r2SCAN+rVV10 run on Rb2AgHg2Cl8 (space group C2/m, monoclinic) finished: volume = 27 Å³ per atom